Sr<sub>3</sub>PbNiO<sub>6</sub> (space group R-3c, rhombohedral) was studied in r2SCAN+U, where its maximum on-site magnetic moment equals 1.66 Bohr magnetons, its μ<sub>0M</sub> equals 0.00 T and its lowest energy among non-FM spin configurations, referenced to FM equals -1 meV per magnetic atom.
Rb<sub>2</sub>MnBr<sub>4</sub> (space group I4/mmm, tetragonal) was studied in r2SCAN+U, where its maximum on-site magnetic moment equals 4.53 Bohr magnetons, its μ<sub>0M</sub> equals 0.00 T and its lowest energy among non-FM spin configurations, referenced to FM equals -26 meV per magnetic atom.
Within r2SCAN+rVV10, MnNi<sub>2</sub>Be (space group P4/mmm, tetragonal) is found to have a maximum on-site magnetic moment of 3.52 Bohr magnetons, a μ<sub>0M</sub> of 0.00 T, an abs((N_↑ − N_↓)/(N_↑ + N_↓)) at E<sub>F</sub> of 0.0 % and a lowest energy among non-FM spin configurations, referenced to FM of -261 meV per magnetic atom.
Within r²SCAN, LiNi3Fe2O8 (space group R-3m) is found to have a maximum on-site magnetic moment of 3.51 Bohr magnetons, a μ<sub>0M</sub> of 0.00 T and a lowest energy among non-FM spin configurations, referenced to FM of -106 meV per magnetic atom.
Within PBE, YCr<sub>3</sub>B<sub>4</sub>S<sub>12</sub> (space group R32, rhombohedral) is found to have a maximum on-site magnetic moment of 2.52 Bohr magnetons, a μ<sub>0M</sub> of 0.00 T and a lowest energy among non-FM spin configurations, referenced to FM of -10 meV per magnetic atom.
SrMn<sub>2</sub>SiAs (space group P4/mmm, tetragonal) was studied in r²SCAN, where its maximum on-site magnetic moment equals 3.76 Bohr magnetons, its μ<sub>0M</sub> equals 0.00 T, its abs((N_↑ − N_↓)/(N_↑ + N_↓)) at E<sub>F</sub> equals 0.0 % and its lowest energy among non-FM spin configurations, referenced to FM equals -267 meV per magnetic atom.
Within r²SCAN, Gd<sub>2</sub>BeO<sub>4</sub> (space group Cmc2<sub>1</sub>, orthorhombic) is found to have a maximum on-site magnetic moment of 6.82 Bohr magnetons, a μ<sub>0M</sub> of 0.00 T and a lowest energy among non-FM spin configurations, referenced to FM of -4 meV per magnetic atom.
Within r2SCAN+U, Cr<sub>2</sub>V<sub>5</sub>O<sub>8</sub> (space group C2/m, monoclinic) is found to have a maximum on-site magnetic moment of 2.38 Bohr magnetons, a μ<sub>0M</sub> of 0.22 T and a lowest energy among non-FM spin configurations, referenced to FM of -208 meV per magnetic atom.